Task: estimate the r2SCAN on r2SCAN+rVV10 geometries result for a substrate-free ZrO₂ film 6 cation layers thick, cut parallel to the (-111) plane of the monoclinic P21/c crystal (with 2 H2O taken up on each face, doped with 1 Sr for Zr and 1 O vacancy per 44 Å² cell, dopants in the outermost cation layer) (remark: not checked against measurements; includes a lasting rearrangement of the host).
Answer: solution energy with chemical potentials set by B1 SrO and m-ZrO₂ -0.597 eV per Sr

Q: What does LDA on r2SCAN+rVV10 geometries give for a substrate-free Hf₀.₅Zr₀.₅O₂ film 6 cation layers thick, cut parallel to the (111) plane of the monoclinic P21/c crystal (Hf and Zr in alternate planes, bare, doped with 1 Sr for Hf and 1 O vacancy per 49 Å² cell, dopants in the second cation layer) (remark: not checked against measurements)?
A: The solution energy with chemical potentials set by B1 SrO and m-HfO₂ is 0.276 eV per Sr and the change in vacuum-level offset upon doping (face nearer the dopants minus far face) is -0.29 eV.